Computed values

| Compound | Symmetry | Method | Magnetic moment per atom [Bohr magnetons per atom] |
|---|---|---|---|
| W4MnFeB4 | P4/m | DFT (PBEsol) | 0.4 |
| MoMnPb2Sn2 | C222 | DFT (PBE) | 0.2 |